| formula | symmetry | functional | result |
|---|---|---|---|
| Lu3InS6 | R3 | r²SCAN | density 5.91 g/cm³; energy above competing phases 36 meV/atom; cohesive energy 5.21 eV/atom |
| ThRuGe2 | Cmcm | r²SCAN | density 9.99 g/cm³; energy above competing phases 21 meV/atom; cohesive energy 5.70 eV/atom; states at Fermi level 0.35 per eV per atom |
| Pb4PtTi3O12 | I4mm | r²SCAN | density 8.87 g/cm³; energy above competing phases 33 meV/atom; cohesive energy 5.36 eV/atom |
| Al2O2Te | Cmmm | r²SCAN | density 2.85 g/cm³; energy above competing phases 526 meV/atom; cohesive energy 4.89 eV/atom |
| Tl2BeSiO4 | R3 | r²SCAN | density 7.99 g/cm³; energy above competing phases 61 meV/atom; cohesive energy 5.14 eV/atom |
| KAsO2 | Pbcm | r2SCAN+rVV10 | density 3.50 g/cm³; energy above competing phases -53 meV/atom; cohesive energy 4.13 eV/atom |
| Na3TaI2F6 | P-1 | r2SCAN+rVV10 | density 4.03 g/cm³; energy above competing phases 20 meV/atom; cohesive energy 4.46 eV/atom |
| LuPt | Pm-3m | r2SCAN+rVV10 | density 15.80 g/cm³; energy above competing phases 32 meV/atom; cohesive energy 6.69 eV/atom; states at Fermi level 0.46 per eV per atom |